The (F$_{\mathrm{O}}$–F$_{\mathrm{O}}$) defect complex in rutile (TiO$_{2}$) (charge +1, spin 1/2, about C1 symmetry, nucleus: Ti with 6 O at 1.86 to 2.03 Å, 2.87 Å from the atom with the most spin) was studied in r2SCAN on HSE06 geometries (remark: hardly checked against measurements for such a metal; this charge is never the stable one; the orbital term is left out, and may be large; in a test radical the isotropic part was over 25% off the all-electron value), where its axial component of the ⁴⁷Ti hyperfine tensor, (A∥ − a$_{iso}$)/2 equals -1.57 MHz.
Within r2SCAN on HSE06 geometries, the (Si$_{\mathrm{N}}$–Ti$_{\mathrm{Si}}$) defect complex in β-Si$_{3}$N$_{4}$ [P6$_{3}$/m] (charge +2, spin 3/2, on the N site with 3 Si at a mean 1.74 Å, about Cs symmetry, nucleus: Ti with 5 N at 2.34 to 2.75 Å and 3 Si at 2.56 to 2.66 Å, part of the defect and with the most spin) (remark: transition-metal guests' couplings missed their lab check; the ground state is unsure; the orbital term is left out, and may be large; in a test radical the isotropic part was over 25% off the all-electron value) is found to have an axial component of the ⁴⁷Ti hyperfine tensor, (A∥ − a$_{iso}$)/2 of 0.80 MHz.